First-principles data

When randomly placed interstitial O atoms in VSi2 (P6222) (3.2 per 100 lattice sites, begun with parallel moments) is calculated with PBEsol (remark: the interstitials may not be on their most stable site), the density is 4.70 g/cm³ and the volume change from the perfect crystal with as many sites (uncertain by 0.5 points or more) is 2.4 %.
When an added sulfur atom in amorphous Ti35Si22N43 (in one cell, at the highest saddle of the easiest endless path, with nearby atoms Ti 2.29, Ti 2.30, Si 2.39, Ti 2.46, Si 2.59 Å away, without zero-point energy) is calculated with r2SCAN (remark: not checked against measurements; for H in metallic glasses such barriers are mostly above the measured ones; a learned potential made the glass), the activation energy of permeation (per atom, from triplet S2 gas) is 0.80 eV.
When V_Si near the SiO2/Si0.5Ge0.5(001) interface (Si0.5Ge0.5 pseudomorphic to Si) (distance to interface 1 = 0.6 Å, in a-SiO2, nearest neighbors 1 × Ge, 2 × O, 1 × Si) is calculated with HISS (remark: one site in one model; shallow levels aren't counted; its rebonding leaves an atom further out short of a bond), the stable charge with the Fermi level at the VBM of Si0.5Ge0.5 is 0.00 e and the stable charge with the Fermi level at the CBM of Si0.5Ge0.5 is -2 e.
When chd adsorbed on Mo(110) precovered with 2.3 acac per nm² (1.75 nm² cell, acac: acetylacetonate, chd: 1,3-cyclohexadiene) is calculated with rev-vdW-DF2 (remark: this method missed its lab check on clean surfaces; the layer has a lower arrangement that the search missed), the adsorption energy (negative if bound) is -1.51 eV.
When a Si atom (bonded to 3 Cl and Si; one of 2 alike) of intact adsorbed Si2Cl6 on bare, unpassivated (101) surface of the anatase polymorph of TiO2 (adsorbate coverage of 0.86 per nm²) is calculated with r²SCAN ΔSCF on r²SCAN+rVV10 geometries (remark: not checked against measurements; at best metastable, as a reacted form is lower), the core-level Si 2p3/2 binding-energy shift (relative to Si bonded to 3 Cl and Si in gaseous Si2Cl6) is -0.41 eV, the initial-state part of the Si 2p3/2 shift (relative to Si bonded to 3 Cl and Si in gaseous Si2Cl6) is 0.61 eV and the final-state (screening) part of the Si 2p3/2 shift (relative to Si bonded to 3 Cl and Si in gaseous Si2Cl6) is -1.02 eV.
We ran r²SCAN+rVV10 on the reaction H2O(g) → O(surface) + H2(g) on initially bare Ir(111), after adsorbing 11.8 O per nm² (0.76 nm² cell) (remark: this method missed its lab check; a rebuilt layer, which a real surface needn't reach) and found that its mean reaction energy (from zero up to this coverage) is 0.96 eV.
When the 13 O atoms (those within 4 Å of the defect) at an O vacancy (charge +2; the missing O was bonded to 1 In, 2 Ga and 1 Zn; nearest metals Zn at 2.2 Å, Ga at 2.3 Å, Ga at 2.3 Å, In at 2.5 Å and Ga at 3.3 Å) in non-crystalline In–Ga–Zn oxide with [In]:[Ga]:[Zn] = 2:3:1 is calculated with r2SCAN (remark: not checked against measurements; a learned potential made the glass; includes a lasting rearrangement of the glass; without the cell's charged background, about 0.2 eV higher per unit of positive charge), the mean initial-state O 1s binding-energy shift (relative to the same atoms without the defect) is 0.23 eV.
We ran HSE06 on threefold-coordinated Ge (three Ge neighbours) with added SH, close to the interface of Al2O3 on Ge(001) (0.5 Å into the germanium from its lower (001) interface with Al2O3 (interface 2)) (remark: one site in one model) and found that its net spin moment (charge state 0) is 0.00 μB.
When Ge/Ti co-substituted Pca2₁ ZrO2 (Ge on 3.12% of cation sites, Ti on 3.12% of cation sites) (zero stress, single Zr30GeTiO64 SQS, homogeneous polarization switching via Pbcm, O ions crossing the cation planes) is calculated with r²SCAN+rVV10, the mean travel of the anions relative to the cations is 0.754 Å and the effective charge of an anion over its travel is -2.03 e.
When the reaction H2O* + I* → HI* + OH* on Si/Ti-terminated Ti5Si3(0001) is calculated with harmonic transition-state theory on RPBE//rev-vdW-DF2 (remark: the program warned about an electronic state; only an estimate, as no saddle converged), the log10 of the forward rate constant in s⁻¹ (200 °C, per site at unit coverages) is -2.2, the log10 of the forward rate constant in s⁻¹ (300 °C, per site at unit coverages) is 0.4, the log10 of the forward rate constant in s⁻¹ (400 °C, per site at unit coverages) is 2.2 and the log10 of the backward rate constant in s⁻¹ (300 °C, per site at unit coverages) is 7.5.
When the (Sc_Al + V_N) complex in wurtzite aluminium nitride (P63mc, #186) (charge -2, spin 1/2, about C1 symmetry, nucleus: Sc with 3 N at 2.13 to 2.18 Å, part of the defect and with the most spin) is calculated with HSE06, the net spin on the atom (in its Voronoi cell) is 0.358 electrons, the net s spin on the atom (in its PAW sphere) is 0.007 electrons, the net p spin on the atom (in its PAW sphere) is 0.038 electrons and the net d spin on the atom (in its PAW sphere) is 0.235 electrons.
When the (N_O + Ta_Hf) complex in HfZrO4 (hafnium zirconate) (Pc, #7) (polar orthorhombic phase, Hf and Zr in alternate (001) planes, charge +1, spin 1/2, on the O site with 2 Hf and 1 Zr at a mean 2.11 Å, about C1 symmetry, nucleus: O with 1 Ta at 2.07 Å, 1 Hf at 2.08 Å and 1 Zr at 2.20 Å, 2.64 Å from the atom with the most spin) is calculated with r²SCAN on HSE06 geometries (remark: this charge is never the stable one; in a test radical the isotropic part was over 25% off the all-electron value), the isotropic ¹⁷O hyperfine coupling a is -9.73 MHz and the axial ¹⁷O hyperfine coupling b (A∥ = a + 2b) is -7.32 MHz.
We ran HSE06 on r²SCAN geometries on an O atom (bonded to 1 In, 1 Ga and 2 Zn; 3.53 Å from the defect) at an O vacancy (charge +2; the missing O was bonded to 2 In and 2 Zn; nearest metals Zn at 2.2 Å, In at 2.2 Å, Zn at 2.6 Å, In at 2.6 Å and Ga at 3.3 Å) in non-crystalline In–Ga–Zn oxide with [In]:[Ga]:[Zn] = 5:1:6 (remark: such values missed their lab check; a learned potential made the glass) and found that its quadrupole coupling C_Q of ¹⁷O is -2.28 MHz.
When the (Al_Y + N_O) complex in cubic yttrium sesquioxide (Ia-3, #206) (charge +4, C1 symmetry, local vibrational mode: the 3rd highest of 6) is calculated with r2SCAN (remark: its lab check passed, but had no case like this), the harmonic wavenumber is 837 cm-1 and the harmonic wavenumber (¹⁸O in place of ¹⁶O at an O 1.73 Å from the defect's Al) is 820 cm-1.
When the reaction OH* + EtOH → OEt* + H2O (surface group's replacement) on hydroxylated wurtzite ZnO(0001) (5.6 bridging OH nm⁻²) (1.08 nm² surface cell) is calculated with rev-vdW-DF2//r²SCAN+rVV10 (remark: not checked against measurements; a barrierless path may exist; a higher saddle may lie on the way; a lower path may exist; the polar slab has an unscreened field; the product isn't quite the equation's; the saddle covers only a later part of the step; the saddle covers only part of the step), the reverse barrier (from the adsorbed products) is 0.04 eV.
When Bi at the coincidence interface of Mo(110) with TiN(001) (one solute atom per 0.84 nm², matched at 12:10 surface cells, rotated by 26.2°, TiN strained by -1.9% and -4.1%) is calculated with PBEsol (remark: not checked against measurements; an idealized interface, with no sites tried inside the TiN), the segregation energy from a substitutional site in bulk Mo (negative if bound) (most stable site) is -1.26 eV.
We ran DD-RSH-CAM on Na_Si in diamond cubic elemental silicon (remark: a charge may not be stable) and found that its transition level above valence band (+2/+1) is 0.13 eV and its transition level below conduction band (+2/+1) is 0.96 eV.
When the reaction ScCp2* → Sc(Cp)* + (Cp)* on Sc/Si-terminated ScSi(010) (axes c < a < b) is calculated with r²SCAN+rVV10//rev-vdW-DF2 (remark: the same calculation in rev-vdW-DF2 missed its lab check; DFT didn't follow the whole path), the activation barrier from the adsorbed reactant is 1.26 eV.
When the band of the bend of OH bonded to Hf and Si (one mode per cell) at the reacting site before the step O-HfCl3* + MeNH2 → O-HfCl2(NHMe)* + HCl (earlier: HfCl4 binds at O-H and loses Cl as HCl) on α-cristobalite SiO2(101) surface with 4.9 single silanol groups per nm² (cell area 1.6 nm²) is calculated with rev-vdW-DF2 (remark: not checked against measurements), the infrared intensity (per cell, field normal to the surface) is 110 km/mol.
We ran HSE06 on an N dangling bond (backed by two Si) with added H near the interface of Si3N4 on the polar faces of Al0.25Ga0.75N (amorphous Si3N4 on Al0.25Ga0.75N(000-1) (N face), interface no. 2, 3.4 Å from the interface into the Si3N4) (remark: one site in one model) and found that its net spin moment (charge state 0) is 0.00 μB.
We ran rev-vdW-DF2 on hydrogen transfer to the surface (Si3H8* → SiH3SiH2SiH2* + H*) on tetragonal WSi2(112) with Si termination and an initial Si adatom density of 14.5 nm⁻² (surface cell area 1.24 nm²) (remark: not checked against measurements; the surface itself rearranges; the layer rearranges into a lower form than its reference; an adsorbed state may be short-lived; the search may have missed a lower arrangement of the layer) and found that its reaction energy (each species adsorbed separately) is -1.18 eV.
We ran optB88-vdW//rev-vdW-DF2 on the reaction CH3C(CH3)NCCH3* → CH3C(CH3)N* + CH3C* on Al-terminated Ni2Al3(10-11) (remark: the same calculation in rev-vdW-DF2 missed its lab check) and found that its activation barrier from the adsorbed reactant is 1.01 eV.
When a free-standing 3.11 nm thick (10-10) film of Re (P63/mmc) (26 atomic layers, both faces Re-terminated and cut 0.80 Å above the next layer, 300 K, current along [1-210], by projection on atomic spheres) is calculated with r2SCAN, the share of the ballistic conductance carried by surface states (over 75% of their weight within 5 Å of the surface) is 12 %.
When Se_O in monoclinic hafnium(IV) oxide (P21/c, #14) (charge -1, spin 1/2, on the O site with 3 Hf at a mean 2.08 Å, about C1 symmetry, nucleus: Se with 4 Hf at 2.45 to 2.96 Å and 3 O at 2.66 to 2.78 Å, part of the defect, 2.47 Å from the atom with the most spin) is calculated with HSE06 (remark: the isotropic part lacks core polarization; in a test radical the isotropic part was over 25% off the all-electron value), the isotropic ⁷⁷Se hyperfine coupling a is -22.1 MHz and the axial ⁷⁷Se hyperfine coupling b (A∥ = a + 2b) is -1.74 MHz.
We ran HSE06 on Ge on Al's site next to Y on Al's site in α-Al2O3 (R-3c) (in its lowest form at each charge) (remark: not checked against measurements) and found that its lowest principal value of the elastic dipole (positive if it expands the crystal) (charge +1, Fermi level at the valence band top) is 19.8 eV, its middle principal value of the elastic dipole (positive if it expands the crystal) (charge +1, Fermi level at the valence band top) is 24.0 eV and its highest principal value of the elastic dipole (positive if it expands the crystal) (charge +1, Fermi level at the valence band top) is 24.0 eV.
We ran optB86b-vdW on r²SCAN geometries on vacancy-mediated cadmium diffusion in NbSi2 (niobium disilicide) (P6222, #180) (occupying the Si lattice site, associated with a missing Si atom) (remark: not checked against measurements; activation energies built on it missed their lab check) and found that its migration barrier (along [001]) is 0.88 eV, its upper bound on the migration barrier (in all three dimensions) is 0.97 eV and its top of the highest hop in which the guest moves (above the lowest guest-vacancy pair) is 0.51 eV.
We ran HSE06 on the (Be_Si + F_i) complex in 4H-carborundum (P63mc, #186) (4H polytype, charge 0, spin 1/2, on the hexagonal site of Si, about Cs symmetry, nucleus: C with 4 Si at 1.88 to 1.89 Å, 2.84 Å from the atom with the most spin) and found that its principal ¹³C hyperfine value (smallest in size) is 16.9 MHz, its principal ¹³C hyperfine value (middle in size) is 17.1 MHz, its principal ¹³C hyperfine value (largest in size) is 34.8 MHz and its core-polarization part of the isotropic ¹³C hyperfine coupling is -6.05 MHz.
We ran r²SCAN molecular dynamics on a recoil event initiated on the arsenic sublattice of AlAs (aluminium arsenide) (F-43m, #216) (E_recoil = 46.9 eV, single run, T = 0 K, N = 144 atoms, CN = 4 (Al), PKA direction [-0.08 -1 -0.75], 33° off the PKA→Al bond vector, impact parameter b = 0.6 Å to As 4.0 Å ahead) and found that its potential energy over the perfect crystal's (at 6.19 fs) is 2.93 eV, its potential energy over the perfect crystal's (at 8.32 fs) is 5.23 eV, its potential energy over the perfect crystal's (at 12.82 fs) is 8.54 eV, its potential energy over the perfect crystal's (at 17.67 fs) is 7.51 eV, its potential energy over the perfect crystal's (at 26.88 fs) is 16.78 eV and its potential energy over the perfect crystal's (at 40.86 fs) is 15.07 eV.
We ran PBEsol on r²SCAN geometries on antimony interstitial in amorphous Ta50Si20N30 (starting positions at the largest voids, after relaxation, mean over sites) (remark: the same calculation in r2SCAN missed its lab check; a learned potential made the glass; other atoms move most in some hops; single hops understate the barrier to diffusion) and found that its barrier of the easiest single hop is 1.79 eV.
We ran PBEsol on rescaled r²SCAN geometries on the pair of an off-centre F in a vacant Ru site and a substitutional S on the Ru site in Ru (elemental ruthenium) (P63/mmc, #194) (96-site cell, d_pair = 4.09 Å, site-to-site distance 4.27 Å, no host neighbors in common, CN(F–Ru) = 3) (remark: the same calculation in r2SCAN missed its lab check on indium's pairs in Cu and Ag; may include binding to the vacancy beside F; the interaction reaches far, so further shells and periodic images may matter) and found that its binding energy (positive if they attract) is 0.038 eV.
When Cl on O's site in amorphous In-Ga oxide (In:Ga = 3:1) (at an O site originally bonded to In at 2.15 Å, In at 2.16 Å, In at 2.17 Å, In at 2.21 Å) is calculated with r2SCAN (remark: a learned potential made the glass; not checked against measurements; one site in one model; one of its charges may have a lower form; includes a lasting rearrangement of the glass; in a larger cell the conduction band may take its electrons), the transition level below conduction band (+1/-1) is -1.27 eV.
We ran r²SCAN on HSE06 geometries on the (V_N + H_i) complex in BN (boron nitride) (F-43m, #216) (charge +1, spin 1/2, about C3v symmetry, nucleus: N with 4 B at 1.49 to 1.58 Å, 2.98 Å from the atom with the most spin, mean of 3 alike) (remark: in a test radical the isotropic part was over 25% off the all-electron value) and found that its isotropic ¹⁴N hyperfine coupling a is 3.33 MHz and its axial ¹⁴N hyperfine coupling b (A∥ = a + 2b) is 1.24 MHz.